First-principles data

## AlN (F-43m), in shear on (111) along [11-2], other stresses relaxed
PBEsol results
remark: not checked against measurements
γ$_{eng}$ at τ$_{peak}$: 35 %

## heavily silicon-doped AlSb (F-43m, 1.1×10²¹ dopant atoms/cm³ on 6.25% of the antimony sites), without spin-orbit coupling, r2SCAN+rVV10 cell size and shape kept as before doping, periodically spaced neutral dopants
r2SCAN results
remark: not checked against measurements
doping-induced valence band edge shift (aligned at the host cores): 0.117 eV
Bloch character retained by the valence band edge: 99 %
percentage contribution of silicon to the valence band maximum (VBM): 3.9 %
E$_C$(doped) − E$_C$(undoped) with the host cores aligned: 0.073 eV
fraction of spectral weight preserved at the conduction band edge: 99 %
Si contribution to the conduction band minimum: 1.4 %

## chlorinated (0001) surface of α-Al$_2$O$_3$ carrying 5.1 terminal (singly bonded) Cl and 5.1 bridging OH per nm², surface Cl atom (bonded to Al, and to Hf of the adsorbate; accepting an H bond from O; 0.2 Å below the adsorbate-free surface's top heavy atom) beside the adsorbed product of the step O-H* + Hf(NEtMe)4 → O-Hf(NEtMe)3* + HNEtMe, coverage 0.73 × 10¹⁴ cm⁻²
r²SCAN ΔSCF on r²SCAN+rVV10 geometries results
remark: its lab check passed, but had no case like this; the product may have lower forms
Cl 2p3/2 binding energy (referenced to the vacuum level of the adsorbate-free surface, calibrated to one measured line): 205.55 eV

## ordered Hf$_{0.5}$Zr$_{0.5}$O$_2$ (Pc), strontium substituting for hafnium (SrHf), polar orthorhombic phase, Hf and Zr in alternate (001) planes, charge -1, spin 1/2, about C1 symmetry, nucleus: Zr with 7 O at 2.01 to 2.35 Å, 2.1 Å from the atom with the most spin
PBEsol on HSE06 geometries results
remark: this charge is never the stable one
e²qQ/h (⁹¹Zr): -12.5 MHz
local spin population from Voronoi analysis: -0.008 electrons

## amorphous oxide with a metal composition of In:Ga:Zn = 3:1:1, Zn atom (bonded to 4 O; 3.43 Å from the defect) at an O vacancy with one H 2.1 Å away (charge -1; as H on metal; the missing O was bonded to 1 In and 3 Zn; the metals nearest to the vacant site are Zn at 1.6 Å, Zn at 1.9 Å, In at 2.0 Å, Zn at 2.7 Å and Zn at 3.3 Å)
r2SCAN results
remark: not checked against measurements; a learned potential made the glass; it may ionize in a larger cell; metals trap two of the electrons, and in HSE06 such forms are almost never as stable as charge +1; without the cell's charged background, about 0.2 eV higher per unit of positive charge; with the core hole its sign may differ
ΔE$_B$(Zn 1s, initial state) with respect to the pristine-film Zn average: 0.36 eV
defect-induced initial-state shift in the Zn 1s binding energy of the same atom: 0.46 eV

## (001)-oriented polar orthorhombic Hf$_{0.5}$Zr$_{0.5}$O$_2$ film (space group Pca2_1) between two short-circuited RuAl(110) electrodes, 8 cation planes thick, ordered alloy, CsCl-type RuAl strained to the film, abrupt single-domain model, polarization referenced to cubic fluorite, 1/2 F added per outermost cation at the top interface, P pointing away from the top interface
PBEsol on r²SCAN+rVV10 geometries results
remark: not checked against measurements; includes any change in the interface's reconstruction
energy change from the stoichiometric interface (relative to F2 at 0 K, uncorrected): -3.38 eV per F added

## reaction Ta(NH3)(Cp)* → Ta(Cp)* + NH3* on N-terminated ε-TaN(10-11)
harmonic transition-state theory on r²SCAN+rVV10//rev-vdW-DF2 results
remark: the same calculation in rev-vdW-DF2 missed its lab check on barriers; the barrier may be far too high, as the path may not begin at the reactant's lowest pose
log10 of the rate constant of the forward reaction in s⁻¹ at 200 °C: 4.6
log10 of the rate constant of the forward reaction in s⁻¹ at 300 °C: 6.4
log10 of the rate constant of the forward reaction in s⁻¹ at 400 °C: 7.7
log10 of the reverse rate constant in s⁻¹ at 300 °C, per site at unit coverages: 0.5

## vacancy on the Ga site near the interface of HfO$_2$ and GaN (0001), 4.2 Å into the GaN from interface 2 (N-face (000$\bar{1}$) GaN against HfO$_2$), site bonded to 4 N
r2SCAN results
remark: one site in one model; the defect moves or rebonds away from this site; includes a wider rearrangement of the stack; not converged with the cell's size; the same calculation in HSE06 missed its lab check
trap energy E$_T$ − E$_V$ for the +4/+3 transition, with respect to the GaN valence band: 0.00 eV

## β-Si$_3$N$_4$(0001) carrying OH at 6.0 per nm² and NH at 6.0 per nm², with 2.0 OH per nm² converted to Br, reaction OH(surface) + HBr(g) → Br(surface) + H2O(g), cell area 1.50 nm²
rev-vdW-DF2//r²SCAN+rVV10 results
remark: not checked against measurements; the starting surface has a lower form
ΔE$_r$ averaged over coverage from 0 to this value: 0.30 eV
mean reaction energy between 0.7 nm⁻² and this coverage: 0.27 eV

## baddeleyite-type HfO$_2$, strontium–tungsten complex (SrHf–WHf), charge +1, spin 1/2, about C1 symmetry, nucleus: W with 7 O at 1.80 to 2.24 Å, part of the defect, 3.87 Å from the atom with the most spin
DD-PBE0 on HSE06 geometries results
remark: this charge is never the stable one
local spin population from Voronoi analysis: -0.001 electrons

## near-interface N_Si in the Si$_4$O$_5$N$_2$/Si(001) system, located in Si, interface 1 at a distance of 2.1 Å
HISS results
remark: one site in one model; one charge is only metastable; includes a wider rearrangement of the stack; the same calculation in HSE06 missed its lab check
trap energy E$_T$ − E$_V$ for the 0/-1 transition, referenced to the Si valence band: 1.48 eV

## adsorbate-free Co(0001), N atom (bonded to 3 H, and to Co of the surface) of intact adsorbed NH3, coverage 1.19 × 10¹⁴ cm⁻²
PBEsol ΔSCF on r²SCAN+rVV10 geometries results
remark: not checked against measurements
shift in N 1s core ionisation energy (binding energy plus adsorbate-free surface work function) relative to nitrogen attached to 3 H in NH$_3$ gas: -0.49 eV

## 4H-SiC, boron–germanium complex (BC–GeSi), 4H, q = -1, sites: C (4 Si at 1.89 Å) and Si (4 C at 1.89–1.90 Å)
r2SCAN results
Si Bader charge (mean of 2 atoms, 3.9 Å from defect centre): 2.77 e

## gaseous AsH2(NCO), name: (isocyanato)arsine
G0W0@ωB97X-D3(BJ)//ωB97X-D3(BJ) results
ionisation energy of occupied level 7, counted from the highest, degenerate levels grouped: 17.5 eV

## Al(CH$_3$)$_2$* on RuAl(100) (Al-terminated) with 14.9 F per nm² pre-adsorbed, A = 1.07 nm²
rev-vdW-DF2 results
remark: this method missed its lab check on clean surfaces; the surface itself rearranges; it binds differently on the clean surface
E$_{ads}$ − E$_{ads}$(clean surface), positive if weaker: -1.88 eV

## AlI$_2$* → AlI* + I* step on a η2-CuAl(001) slab with Al/Cu termination, Miller indices referred to axes b < c < a
harmonic transition-state theory on RPBE//rev-vdW-DF2 results
log10 of the rate constant of the forward reaction in s⁻¹ at 200 °C: 10.8
log10 of the rate constant of the forward reaction in s⁻¹ at 300 °C: 11.1
log10 of the rate constant of the forward reaction in s⁻¹ at 400 °C: 11.3
log10 of the reverse rate constant in s⁻¹ at 300 °C, per site at unit coverages: 9.8